According to r²SCAN, S-doped InP (F-43m, 7.3×10²⁰ cm⁻³, 3.7% of P sites substituted) (periodic neutral dopants, pristine r2SCAN+rVV10 cell) (remark: not checked against measurements; rough, as the carriers share unlike valleys) has a mean linear lattice strain if the cell were freed of 0.217 %, a linear lattice strain per dopant density of 2.98 Å³ and a calculated change in the band gap from the dopants' lattice strain alone of -0.038 eV.
At the r²SCAN level, R3m InGaZnO<sub>4</sub> with 25% of the Ga atoms replaced by Lu (3.1×10²¹ cm⁻³) (crystal with Ga and Zn segregated by layer, superlattice of neutral dopant atoms, dopant-free r2SCAN cell parameters) (remark: not checked against measurements) shows a mean linear lattice strain if the cell were freed of 1.084 %, a lattice strain along c if the cell were freed of 0.954 %, a lattice strain perpendicular to c if the cell were freed of 1.149 %, a linear lattice strain per dopant density of 3.53 Å³ and a calculated change in the band gap from the dopants' lattice strain alone of -0.122 eV.
At the r²SCAN+rVV10 level, Re-doped 2H-MoTe<sub>2</sub> (P63/mmc) with 4.17% of Mo sites substituted (5.4×10²⁰ cm⁻³) (bulk layered crystal, periodic array of neutral dopants, at the undoped r2SCAN+rVV10 lattice, site symmetry mm2) (remark: not checked against measurements; another form is close in energy, and other methods may prefer it) shows a mean linear lattice strain if the cell were freed of 0.013 %, a lattice strain along c if the cell were freed of -0.076 %, a lattice strain perpendicular to c if the cell were freed of 0.057 %, a linear lattice strain per dopant density of 0.23 Å³ and a calculated change in the band gap from the dopants' lattice strain alone of -0.005 eV.
At the r²SCAN level, Si-doped InAs (F-43m, 5.6×10²⁰ cm⁻³, 3.12% of In sites substituted) (periodic neutral dopants, pristine r2SCAN+rVV10 cell) (remark: not checked against measurements; rough, as the carriers share unlike valleys) shows a mean linear lattice strain if the cell were freed of -0.133 %, a linear lattice strain per dopant density of -2.39 Å³ and a calculated change in the band gap from the dopants' lattice strain alone of 0.022 eV.
At the r²SCAN level, SnO<sub>2</sub>:Pb (P42/mnm, 4.17% of the Sn sublattice, [Pb] = 1.1×10²¹ cm⁻³) (host at its undoped r2SCAN lattice constants, with an ordered array of neutral impurities) (remark: not checked against measurements) shows a mean linear lattice strain if the cell were freed of 0.205 %, a lattice strain along c if the cell were freed of 0.245 %, a lattice strain perpendicular to c if the cell were freed of 0.185 %, a linear lattice strain per dopant density of 1.78 Å³ and a calculated change in the band gap from the dopants' lattice strain alone of -0.073 eV.
According to r²SCAN+rVV10, 2H-MoS2 (P63/mmc) with Br on 6.25% of the S sites (2.3×10²¹ cm⁻³) (bulk layered crystal, periodic array of neutral dopants, at the undoped r2SCAN+rVV10 lattice) (remark: not checked against measurements) has a mean linear lattice strain if the cell were freed of 0.426 %, a lattice strain along c if the cell were freed of 0.726 %, a lattice strain perpendicular to c if the cell were freed of 0.277 %, a linear lattice strain per dopant density of 1.85 Å³ and a calculated change in the band gap from the dopants' lattice strain alone of 0.034 eV.
At the r²SCAN level, Sb-doped Si<sub>3</sub>Ge (P-4m2, 1.5×10²¹ cm⁻³, 12.5% of Ge sites substituted) (ordered alloy host at its undoped r2SCAN lattice constants, with a periodic neutral impurity array) (remark: not checked against measurements; rough, as the carriers share unlike valleys) shows a mean linear lattice strain if the cell were freed of 0.394 %, a lattice strain along c if the cell were freed of 0.515 %, a lattice strain perpendicular to c if the cell were freed of 0.333 %, a linear lattice strain per dopant density of 2.61 Å³ and a calculated change in the band gap from the dopants' lattice strain alone of 0.017 eV.
According to r²SCAN, Si (Fd-3m) with N on 1.85% of the Si sites (9.2×10²⁰ cm⁻³) (periodic array of neutral dopants, at the undoped r2SCAN lattice, site symmetry 3m) (remark: another form is close in energy, and other methods may prefer it) has a mean linear lattice strain if the cell were freed of -0.516 % and a linear lattice strain per dopant density of -5.62 Å³.
At the r²SCAN level, Ge (Fd-3m) with Ga on 3.12% of the Ge sites (1.4×10²¹ cm⁻³) (periodic array of neutral dopants, at the undoped r2SCAN lattice) shows a mean linear lattice strain if the cell were freed of 0.004 % and a linear lattice strain per dopant density of 0.03 Å³.
According to r²SCAN, C-doped SiGe (F-43m, 2.2×10²⁰ cm⁻³, 0.926% of Si sites substituted) (ordered alloy host at its undoped r2SCAN lattice constants, with a periodic neutral impurity array) (remark: not checked against measurements) has a mean linear lattice strain if the cell were freed of -0.156 %, a linear lattice strain per dopant density of -7.21 Å³ and a calculated change in the band gap from the dopants' lattice strain alone of -0.007 eV.
According to r²SCAN+rVV10, V-doped 2H-WS<sub>2</sub> (P63/mmc) with 4.17% of W sites substituted (7.7×10²⁰ cm⁻³) (layered bulk crystal, periodically repeated neutral dopants, lattice parameters fixed at the undoped r2SCAN+rVV10 values) (remark: not checked against measurements) has a mean linear lattice strain if the cell were freed of -0.219 %, a lattice strain along c if the cell were freed of -0.879 %, a lattice strain perpendicular to c if the cell were freed of 0.110 %, a linear lattice strain per dopant density of -2.86 Å³ and a calculated change in the band gap from the dopants' lattice strain alone of -0.047 eV.
At the r²SCAN level, ZnO (P63mc) with Ge on 1.39% of the Zn sites (5.9×10²⁰ cm⁻³) (periodic array of neutral dopants, at the undoped r2SCAN lattice) (remark: not checked against measurements) shows a mean linear lattice strain if the cell were freed of 0.144 %, a lattice strain along c if the cell were freed of 0.218 %, a lattice strain perpendicular to c if the cell were freed of 0.107 %, a linear lattice strain per dopant density of 2.45 Å³ and a calculated change in the band gap from the dopants' lattice strain alone of -0.008 eV.
According to r²SCAN+rVV10, 2H-MoSe2 (P63/mmc) with Nb on 2% of the Mo sites (3.2×10²⁰ cm⁻³) (bulk layered crystal, periodic array of neutral dopants, at the undoped r2SCAN+rVV10 lattice) (remark: not checked against measurements) has a mean linear lattice strain if the cell were freed of -0.023 %, a lattice strain along c if the cell were freed of -0.405 %, a lattice strain perpendicular to c if the cell were freed of 0.168 %, a linear lattice strain per dopant density of -0.71 Å³ and a calculated change in the band gap from the dopants' lattice strain alone of -0.023 eV.
At the r²SCAN level, SnO2 (P42/mnm) with Mo on 3.12% of the Sn sites (8.6×10²⁰ cm⁻³) (periodic array of neutral dopants, at the undoped r2SCAN lattice) (remark: not checked against measurements) shows a mean linear lattice strain if the cell were freed of -0.031 %, a lattice strain along c if the cell were freed of 0.035 %, a lattice strain perpendicular to c if the cell were freed of -0.064 %, a linear lattice strain per dopant density of -0.36 Å³ and a calculated change in the band gap from the dopants' lattice strain alone of 0.008 eV.
At the r²SCAN level, Ge:Sn (Fd-3m, [Sn] = 3.4×10²⁰ cm⁻³, 0.781% of Ge sites) (host at its undoped r2SCAN lattice constants, with an ordered array of neutral impurities) shows a mean linear lattice strain if the cell were freed of 0.126 % and a linear lattice strain per dopant density of 3.68 Å³.
According to r²SCAN, 4H-SiC (P63mc) with Ga on 1.56% of the C sites (7.6×10²⁰ cm⁻³) (periodic array of neutral dopants, site beside 4 Si (hexagonal), at the undoped r2SCAN lattice, site symmetry 3m) (remark: not checked against measurements; another form is close in energy, and other methods may prefer it) has a mean linear lattice strain if the cell were freed of 0.427 %, a lattice strain along c if the cell were freed of 0.531 %, a lattice strain perpendicular to c if the cell were freed of 0.375 %, a linear lattice strain per dopant density of 5.64 Å³ and a calculated change in the band gap from the dopants' lattice strain alone of -0.007 eV.
According to r²SCAN, the F-43m phase of SiGe with Al-for-Si substitution at 6.25% of the Si positions (doping level 1.5×10²¹ cm⁻³) (ordered alloy host at its undoped r2SCAN lattice constants, with a periodic neutral impurity array) (remark: not checked against measurements) has a mean linear lattice strain if the cell were freed of 0.211 %, a linear lattice strain per dopant density of 1.44 Å³ and a calculated change in the band gap from the dopants' lattice strain alone of 0.010 eV.
At the r²SCAN level, 3C-SiC (F-43m) with Bi on 3.12% of the C sites (1.5×10²¹ cm⁻³) (periodic array of neutral dopants, at the undoped r2SCAN lattice) (remark: not checked against measurements) shows a mean linear lattice strain if the cell were freed of 1.238 %, a linear lattice strain per dopant density of 8.19 Å³ and a calculated change in the band gap from the dopants' lattice strain alone of 0.024 eV.
According to r²SCAN, S-doped InP (F-43m, 6.1×10²⁰ cm⁻³, 3.12% of P sites substituted) (periodic neutral dopants, pristine r2SCAN+rVV10 cell) (remark: not checked against measurements; rough, as the carriers share unlike valleys) has a mean linear lattice strain if the cell were freed of 0.192 %, a linear lattice strain per dopant density of 3.13 Å³ and a calculated change in the band gap from the dopants' lattice strain alone of -0.034 eV.
According to r²SCAN, InAs (F-43m) with Sn on 3.12% of the In sites (5.6×10²⁰ cm⁻³) (periodic array of neutral dopants, at the undoped r2SCAN+rVV10 lattice) (remark: not checked against measurements; rough, as the carriers share unlike valleys) has a mean linear lattice strain if the cell were freed of 0.182 %, a linear lattice strain per dopant density of 3.27 Å³ and a calculated change in the band gap from the dopants' lattice strain alone of -0.030 eV.
According to r²SCAN, R3m InGaZnO<sub>4</sub> with 11.1% of the Zn atoms replaced by Al (1.4×10²¹ cm⁻³) (crystal with Ga and Zn segregated by layer, superlattice of neutral dopant atoms, dopant-free r2SCAN cell parameters) (remark: not checked against measurements) has a mean linear lattice strain if the cell were freed of 0.017 %, a lattice strain along c if the cell were freed of -0.126 %, a lattice strain perpendicular to c if the cell were freed of 0.088 %, a linear lattice strain per dopant density of 0.12 Å³ and a calculated change in the band gap from the dopants' lattice strain alone of 0.002 eV.
According to r²SCAN, SiC (polytype 3C, space group F-43m, dopant P, Si-site dopant occupancy 6.25%, concentration 3.0×10²¹ cm⁻³) (host at its undoped r2SCAN lattice constants, with an ordered array of neutral impurities) (remark: not checked against measurements) has a mean linear lattice strain if the cell were freed of -0.261 %, a linear lattice strain per dopant density of -0.86 Å³ and a calculated change in the band gap from the dopants' lattice strain alone of -0.005 eV.
According to r²SCAN, heavily hafnium-doped β-Ga<sub>2</sub>O<sub>3</sub> (C2/m) with dopants occupying 8.33% of the gallium sites (3.2×10²¹ atoms/cm³) (periodic array of neutral dopants, site beside 6 O, at the undoped r2SCAN lattice) (remark: not checked against measurements) has a mean linear lattice strain if the cell were freed of 1.430 %, a lattice strain along a if the cell were freed of 1.747 %, a lattice strain along b if the cell were freed of 1.468 %, a lattice strain normal to a and b if the cell were freed of 1.075 %, a linear lattice strain per dopant density of 4.51 Å³ and a calculated change in the band gap from the dopants' lattice strain alone of -0.342 eV.
At the r²SCAN level, the F-43m phase of InAs with P-for-As substitution at 6.25% of the As positions (doping level 1.1×10²¹ cm⁻³) (periodic neutral dopants, pristine r2SCAN+rVV10 cell) (remark: not checked against measurements) shows a mean linear lattice strain if the cell were freed of -0.208 %, a linear lattice strain per dopant density of -1.87 Å³ and a calculated change in the band gap from the dopants' lattice strain alone of 0.034 eV.